At the r2SCAN level, cleavage along the (100) plane of Cu3Pd (space group Pm-3m) (ordered fcc (L1₂)) (remark: this method missed its lab check; leaves out plastic flow and lattice trapping) shows a Griffith fracture toughness K_Ic (min. over crack front orientations) of 0.72 MPa m^0.5 and an ideally brittle (Griffith) mode I toughness, maximised over crack front orientation of 0.76 MPa m^0.5.
At the r2SCAN level, cleavage along the (0001) plane of zirconium (Zr) (space group P6_3/mmc) (remark: this method missed its lab check; r2SCAN probably overstates the clean faces' magnetism; leaves out plastic flow and lattice trapping) shows a mode I Griffith fracture toughness of 0.64 MPa m^0.5.
According to r2SCAN, cleavage along the (010) plane of zirconium disilicide (ZrSi2) (space group Cmcm) (C49 structure with c the shortest and b the longest axis) (remark: this method missed its lab check; leaves out plastic flow and lattice trapping) has a Griffith fracture toughness K_Ic (min. over crack front orientations) of 0.80 MPa m^0.5 and an ideally brittle (Griffith) mode I toughness, maximised over crack front orientation of 0.81 MPa m^0.5.
According to r2SCAN, cleavage along the (210) plane of molybdenum (Mo) (space group Im-3m) (remark: this method missed its lab check; r2SCAN probably overstates the clean faces' magnetism; leaves out plastic flow and lattice trapping) has a Griffith fracture toughness K_Ic (min. over crack front orientations) of 1.52 MPa m^0.5 and an ideally brittle (Griffith) mode I toughness, maximised over crack front orientation of 1.56 MPa m^0.5.
At the r2SCAN level, cleavage on the (10-10) plane of BN (space group P63mc) (wurtzite structure) (remark: this method missed its lab check; leaves out plastic flow and lattice trapping) shows a Griffith fracture toughness K_Ic (min. over crack front orientations) of 1.95 MPa m^0.5 and an ideally brittle (Griffith) mode I toughness, maximised over crack front orientation of 2.01 MPa m^0.5.